First-principles data

With ωB97M-V//ωB97X-D3(BJ), we obtain for gaseous IrMeCl2 (name: dichloro(methyl)iridium) (remark: the singlet is spin-contaminated, so the true gap is probably about twice this) a ΔE_elec(singlet − triplet) of 0.30 eV. Calculations on gaseous WClBr2⁺ (triplet, cation of: dibromochlorotungsten) with r²SCAN-D4//ωB97X-D3(BJ) (remark: the singlet is spin-contaminated, so the true gap may differ much; a ground state's spin is unsure) yield a ΔE_elec(singlet − triplet) of 0.06 eV. Calculations on gaseous PdOCl⁺ (triplet, cation of: chlorooxopalladium) with r²SCAN-D4//ωB97X-D3(BJ) (remark: the singlet is spin-contaminated, so the true gap may differ much) yield a ΔE_elec(singlet − triplet) of 0.23 eV. Calculations on gaseous NHBr⁻ (triplet, in loosely held pieces, anion of: bromohydridonitrogen) with PBE0-D3(BJ)//ωB97X-D3(BJ) yield a ΔE_elec(singlet − triplet) of 0.22 eV. Calculations on gaseous RuF2(NH2)⁻ (triplet, anion of: amidodifluororuthenium) with ωB97M-V//ωB97X-D3(BJ) (remark: the singlet is spin-contaminated, so the true gap is probably about twice this) yield a ΔE_elec(singlet − triplet) of 0.39 eV. With ωB97M-V//ωB97X-D3(BJ), we obtain for gaseous OsOCl⁺ (triplet, cation of: chlorooxoosmium) (remark: the singlet is spin-contaminated, so the true gap may differ much; a ground state's spin is unsure) a ΔE_elec(singlet − triplet) of 0.03 eV. Calculations on gaseous WF5⁻ (triplet, anion of: tungsten pentafluoride) with PBE0-D3(BJ)//ωB97X-D3(BJ) (remark: the singlet is spin-contaminated, so the true gap is probably about twice this) yield a ΔE_elec(singlet − triplet) of 0.27 eV. With PBE0-D3(BJ)//ωB97X-D3(BJ), we obtain for gaseous RhOCl2⁻ (triplet, anion of: dichlorooxorhodium) (remark: the singlet is spin-contaminated, so the true gap is probably about twice this) a ΔE_elec(singlet − triplet) of 0.24 eV. Calculations on gaseous Ru(EtCp)⁻ (triplet, anion of: (ethylcyclopentadienyl)ruthenium) with r²SCAN-D4//ωB97X-D3(BJ) (remark: the singlet is spin-contaminated, so the true gap is probably about twice this; a ground state's spin is unsure) yield a ΔE_elec(singlet − triplet) of 0.28 eV. With ωB97M-V//ωB97X-D3(BJ), we obtain for gaseous MoOCl(OiPr) (name: chloro(isopropoxo)oxomolybdenum) (remark: the singlet is spin-contaminated, so the true gap may differ much) a ΔE_elec(singlet − triplet) of 0.19 eV. With ωB97M-V//ωB97X-D3(BJ), we obtain for gaseous PdOF⁻ (triplet, anion of: fluorooxopalladium) (remark: the singlet is spin-contaminated, so the true gap is probably about twice this) a ΔE_elec(singlet − triplet) of 0.38 eV. Calculations on gaseous ReO(OH) (name: hydroxooxorhenium) with ωB97M-V//ωB97X-D3(BJ) (remark: the singlet is spin-contaminated, so the true gap is probably about twice this) yield a ΔE_elec(singlet − triplet) of 0.37 eV. With ωB97M-V//ωB97X-D3(BJ), we obtain for gaseous MoF2(OH)⁺ (triplet, cation of: difluoro(hydroxo)molybdenum) (remark: the singlet is spin-contaminated, so the true gap is probably about twice this) a ΔE_elec(singlet − triplet) of 0.27 eV. Calculations on gaseous V(OMe)2⁺ (triplet, cation of: dimethoxovanadium) with PBE0-D3(BJ)//ωB97X-D3(BJ) (remark: the singlet is spin-contaminated, so the true gap is probably about twice this) yield a ΔE_elec(singlet − triplet) of 0.34 eV. Calculations on gaseous HfCp⁻ (triplet, anion of: (cyclopentadienyl)hafnium) with ωB97M-V//ωB97X-D3(BJ) (remark: more diffuse functions might bind the anion more) yield a ΔE_elec(singlet − triplet) of 0.16 eV. Calculations on gaseous RhBr4⁻ (triplet, anion of: rhodium tetrabromide) with ωB97M-V//ωB97X-D3(BJ) (remark: a ground state's spin is unsure) yield a ΔE_elec(singlet − triplet) of 0.10 eV. With ωB97M-V//ωB97X-D3(BJ), we obtain for gaseous RhCp(NCMe) (name: (acetonitrile)(cyclopentadienyl)rhodium) (remark: the singlet is spin-contaminated, so the true gap is probably about twice this) a ΔE_elec(singlet − triplet) of 0.19 eV. With B2GP-PLYP-D3(BJ)//ωB97X-D3(BJ), we obtain for gaseous CrOBr⁺ (triplet, cation of: bromooxochromium) (remark: the singlet is spin-contaminated, so the true gap is probably about twice this; a ground state's spin is unsure; spin-contaminated) a ΔE_elec(singlet − triplet) of -0.43 eV. With r²SCAN-D4//ωB97X-D3(BJ), we obtain for gaseous VCl2⁺ (triplet, cation of: vanadium dichloride) (remark: the singlet is spin-contaminated, so the true gap is probably about twice this) a ΔE_elec(singlet − triplet) of 0.31 eV. Calculations on gaseous RhBr2⁺ (triplet, cation of: rhodium dibromide) with PBE0-D3(BJ)//ωB97X-D3(BJ) (remark: the singlet is spin-contaminated, so the true gap is probably about twice this; a ground state's spin is unsure) yield a ΔE_elec(singlet − triplet) of 0.20 eV. With ωB97M-V//ωB97X-D3(BJ), we obtain for gaseous CH3OO⁺ (triplet, cation of: methylperoxyl radical) (remark: the singlet is spin-contaminated, so the true gap may differ much; the ion is at best metastable) a ΔE_elec(singlet − triplet) of 0.24 eV. Calculations on gaseous IrOBr4⁻ (triplet, anion of: tetrabromooxoiridium) with r²SCAN-D4//ωB97X-D3(BJ) (remark: the singlet is spin-contaminated, so the true gap is probably about twice this) yield a ΔE_elec(singlet − triplet) of 0.27 eV. Calculations on gaseous TiF2(NH3) (name: amminedifluorotitanium) with ωB97M-V//ωB97X-D3(BJ) (remark: the singlet is spin-contaminated, so the true gap is probably about twice this) yield a ΔE_elec(singlet − triplet) of 0.28 eV. With ωB97M-V//ωB97X-D3(BJ), we obtain for gaseous WOBr3⁻ (triplet, anion of: tribromooxotungsten) (remark: the singlet is spin-contaminated, so the true gap is probably about twice this) a ΔE_elec(singlet − triplet) of 0.29 eV.